DFT results

crystal & space group & case & theory & remark & result \\
\hline
Zr3Ti4NbN8 & Pm & S-on-N substitution (SN) (site 3 of 8), 12.5% S doping & r²SCAN & - & near-Fermi-level density of states (DOS, window half-width ≈ 0.4 eV) 0.341 states/eV per atom \\
WTiC2 & P-6m2 & - & r²SCAN+SOC & - & near-Fermi-level density of states (DOS, window half-width ≈ 0.4 eV) 0.370 states/eV per atom \\
W2Ta3 & Fmmm & - & r²SCAN & - & near-Fermi-level density of states (DOS, window half-width ≈ 0.4 eV) 0.844 states/eV per atom \\
Zr2Ta5C7 & P-1 & W substituting for Ta (site 1 of 3), 1 in 10 & PBE+rVV10L & - & near-Fermi-level density of states (DOS, window half-width ≈ 0.4 eV) 0.300 states/eV per atom \\
WRuN2 & P3m1 & neutral interstitial C atom (C_i), periodic cell with 32 atoms & rVV10 & - & near-Fermi-level density of states (DOS, window half-width ≈ 0.4 eV) 0.474 states/eV per atom \\
Ni4AuCuSn2 & R-3m & - & r²SCAN & - & near-Fermi-level density of states (DOS, window half-width ≈ 0.4 eV) 0.517 states/eV per atom \\
LiTi2O4 spinel & - & Cl-on-O substitution (ClO), 12.5% Cl doping & r²SCAN & - & near-Fermi-level density of states (DOS, window half-width ≈ 0.4 eV) 0.476 states/eV per atom \\
Pt2Mo-type VNi2 & Immm & Nb substituting for V, under -0.5% of biaxial strain in the (100) plane, 20% Nb & r²SCAN & - & near-Fermi-level density of states (DOS, window half-width ≈ 0.4 eV) 0.814 states/eV per atom \\
PtCoNi2Al4 & P4mm & - & SCAN & - & near-Fermi-level density of states (DOS, window half-width ≈ 0.4 eV) 0.392 states/eV per atom; spin polarisation in the vicinity of the Fermi level 0.15 %; largest on-site spin moment 0.904 μ_B \\
BaPtSi3 & I4mm & Ir substituting for Pt, 1 in 5 & rev-vdW-DF2 & - & near-Fermi-level density of states (DOS, window half-width ≈ 0.4 eV) 0.308 states/eV per atom \\
Zr5Ge3 & P63/mcm & Ga-on-Ge substitution (GaGe), 16.7% Ga doping & LDA & - & near-Fermi-level density of states (DOS, window half-width ≈ 0.4 eV) 0.516 states/eV per atom \\
WMoN2 & P63/mmc & - & WC & - & near-Fermi-level density of states (DOS, window half-width ≈ 0.4 eV) 0.370 states/eV per atom \\
CaCoAuAl9 & P-6m2 & neutral Co-on-Al antisite (CoAl) (10-fold site), periodic cell with 24 atoms & GGA-PBEsol & - & near-Fermi-level density of states (DOS, window half-width ≈ 0.4 eV) 0.287 states/eV per atom \\
In2CO & P-6m2 & N-on-C substitution (NC), substitution level 1/8 & GGA-PBEsol & - & near-Fermi-level density of states (DOS, window half-width ≈ 0.4 eV) 0.065 states/eV per atom \\
TiVCu3In3 & P4mm & neutral vanadium monovacancy (v_V), periodic cell with 32 atoms & SCAN & - & near-Fermi-level density of states (DOS, window half-width ≈ 0.4 eV) 0.521 states/eV per atom; spin polarisation in the vicinity of the Fermi level 2.71 %; total magnetic moment per cell 6.901 μ_B; largest on-site spin moment 2.099 μ_B \\
Y6FeCu3 & P-6 & - & PBE+rVV10L & - & near-Fermi-level density of states (DOS, window half-width ≈ 0.4 eV) 1.122 states/eV per atom; spin polarisation in the vicinity of the Fermi level -4.64 %; largest on-site spin moment 1.658 μ_B \\
TiCr2Mo3N6 & P-31m & - & revTPSS & - & near-Fermi-level density of states (DOS, window half-width ≈ 0.4 eV) 0.446 states/eV per atom; spin polarisation in the vicinity of the Fermi level 21.39 %; largest on-site spin moment 1.456 μ_B \\
TaNbAl6 & C2/m & neutral Ta-on-Al antisite (TaAl) (next to 8 Al, 3 Nb and 1 Ta), periodic cell with 24 atoms & GGA-PBEsol & - & near-Fermi-level density of states (DOS, window half-width ≈ 0.4 eV) 0.315 states/eV per atom \\
In2NAs & R3m & - & LDA & - & near-Fermi-level density of states (DOS, window half-width ≈ 0.4 eV) 0.186 states/eV per atom \\
CoNiSi2As2 & R3m & neutral As monovacancy (VAs) (next to 3 Co, 1 Ni and 6 Si), periodic cell with 24 atoms & RPBE & - & near-Fermi-level density of states (DOS, window half-width ≈ 0.4 eV) 0.485 states/eV per atom \\
Ti3VC2N2 & R3m & S-on-C substitution (S_C) (next to 3 Ti and 3 V), 25% S doping & GGA-PBEsol & - & near-Fermi-level density of states (DOS, window half-width ≈ 0.4 eV) 0.456 states/eV per atom \\
titanium monosilicide & Cmmm & Bi-on-Si substitution (BiSi), substitution level 1/16 & SCAN & - & near-Fermi-level density of states (DOS, window half-width ≈ 0.4 eV) 0.579 states/eV per atom \\
WMo2 & P-3m1 & Nb-on-W substitution (NbW), +1.2% (0001) biaxial strain ({111} of the parent cubic lattice), 25% Nb-doped & rSCAN & - & near-Fermi-level density of states (DOS, window half-width ≈ 0.4 eV) 0.522 states/eV per atom \\
Hf2NbCN2 & Pmm2 & O-on-N substitution (ON) (site 3 of 4), 25% O doping & revPBE & doubtful: the average over energy may be far from the value at the Fermi level itself, and can even change the other way & near-Fermi-level density of states (DOS, window half-width ≈ 0.4 eV) 0.315 states/eV per atom \\